First-principles data

| compound | system | functional | remark | result |
|---|---|---|---|---|
| clean TiN(100) | bis(ethylcyclopentadienyl)ruthenium adsorbed on a full inhibitor layer of butylphosphonic acid (bound by BuPO3H2 → PC4H10O3* + ½ H2; 5.6 per nm²), 1.78 nm² cell | r2SCAN+rVV10 | its electronic state is in doubt | nearest-neighbor distance from the molecule's H to inhibitor C 2.75 angstrom; height of the precursor Ru atom above the topmost heavy atom of the undisturbed layer 4.0 angstrom; total Bader charge of the adsorbed molecule 0.00 e |
| clean Cu(111) | (cyclopentadienyl)tris(dimethylamido)hafnium adsorbed on a full inhibitor layer of acetic acid (bound by AcOH → C2H3O2* + ½ H2; 6.7 per nm²), less one molecule per cell,, 1.48 nm² cell | r2SCAN+rVV10 | - | nearest-neighbor distance from the molecule's H to inhibitor C 2.45 angstrom; height of the precursor Hf atom above the topmost heavy atom of the undisturbed layer 2.7 angstrom; total Bader charge of the adsorbed molecule 0.01 e |
| amorphous TiO2 with 4.1 OH per nm² | bis(ethylcyclopentadienyl)ruthenium adsorbed on a full inhibitor layer of 3-hexyne (bound by hexyne + H* → C6H11*; 2.7 per nm²), less one molecule per cell,, 1.46 nm² cell | r2SCAN+rVV10 | one patch of a glass that a learned potential made | nearest-neighbor distance from the molecule's H to inhibitor C 2.54 angstrom; height of the precursor Ru atom above the topmost heavy atom of the undisturbed layer 0.0 angstrom; total Bader charge of the adsorbed molecule 0.02 e |
| clean Ru(0001) | methoxo(methyl)bis(methylcyclopentadienyl)hafnium adsorbed on a full inhibitor layer of pyridine (bound by pyridine → pyridine*; 2.5 per nm²), 1.57 nm² cell | r2SCAN+rVV10 | - | nearest-neighbor distance from the molecule's H to inhibitor C 2.51 angstrom; height of the precursor Hf atom above the topmost heavy atom of the undisturbed layer 3.8 angstrom; total Bader charge of the adsorbed molecule -0.01 e |